Calculated properties

ωB97M-V//ωB97X-D3(BJ) run on gas-phase ion-pair formation e⁻ + Co(OMe) → Co⁺ + OCH3⁻ + e⁻ (remark: not checked against measurements; a ground state's spin is unsure; spin-contaminated) finished: 0 K thermochemical limit for the reaction = 8.88 eV
r²SCAN-D4//ωB97X-D3(BJ) run on reaction GeCl4(g) + e⁻ → GeCl3(g) + Cl⁻(g) (remark: not checked against measurements) finished: 0 K thermochemical limit for the reaction = 0.11 eV
PBE0-D3(BJ)//ωB97X-D3(BJ) run on gas-phase dissociative ionization e⁻ + ZrF4(thf) → ZrF4 + THF⁺ + 2 e⁻, thf: tetrahydrofuran (remark: not checked against measurements) finished: 0 K thermochemical limit for the reaction = 9.97 eV
r²SCAN-D4//ωB97X-D3(BJ) run on reaction ZrCl3(O2CH)(g) + e⁻ → ZrCl2(O2CH)⁻(g) + Cl(g) (remark: not checked against measurements; a ground state's spin is unsure) finished: 0 K thermochemical limit for the reaction = 3.69 eV
B2GP-PLYP-D3(BJ)//ωB97X-D3(BJ) run on gas-phase ion-pair formation e⁻ + SiF2(OiPr) → SiF2⁻ + OiPr⁺ (rearranged) + e⁻ (remark: not checked against measurements) finished: 0 K thermochemical limit for the reaction = 8.33 eV
CCSD(T)//ωB97X-D3(BJ) run on I-atom loss on electron ionization of gaseous GaClI2 (products: GaClI⁺ + I + 2 e⁻) (remark: not checked against measurements) finished: 0 K thermochemical limit for the reaction = 10.51 eV
ωB97M-V//ωB97X-D3(BJ) run on gas-phase dissociative ionization e⁻ + c-C5F8 → C5F7⁺ (SMILES F[C]1C(F)=C(F)C(F)(F)C1(F)F) + F + 2 e⁻, parent molecule: octafluorocyclopentene finished: 0 K thermochemical limit for the reaction = 13.13 eV
ωB97M-V//ωB97X-D3(BJ) run on gas-phase dissociative ionization e⁻ + NiCl2(NMe3) → NiCl2 + NMe3⁺ + 2 e⁻ (remark: not checked against measurements) finished: 0 K thermochemical limit for the reaction = 9.11 eV
B2GP-PLYP-D3(BJ)//ωB97X-D3(BJ) run on the gas-phase dissociative electron attachment e⁻ + SiHMe → SiH⁻ + CH3 (remark: not checked against measurements) finished: 0 K thermochemical limit for the reaction = 1.89 eV
CCSD(T)//ωB97X-D3(BJ) run on gas-phase electron-impact dissociative ionization SnCl3(NH2) + e⁻ → Cl⁺ + SnCl2(NH2) + 2e⁻ (remark: not checked against measurements) finished: 0 K thermochemical limit for the reaction = 16.54 eV
CCSD(T)//ωB97X-D3(BJ) run on gas-phase dissociative ionization e⁻ + SiHMeCl → SiHCl⁺ + CH3 + 2 e⁻ (remark: not checked against measurements) finished: 0 K thermochemical limit for the reaction = 11.58 eV
PBE0-D3(BJ)//ωB97X-D3(BJ) run on gas-phase dissociative electron attachment e⁻ + AlCl(OMe) → Al(OMe) + Cl⁻ (remark: not checked against measurements) finished: 0 K thermochemical limit for the reaction = -0.45 eV